DFT results

V2Ga3Si [Fdd2] / LDA / density of states within about 0.4 eV of the Fermi level: 0.725 states/eV per atom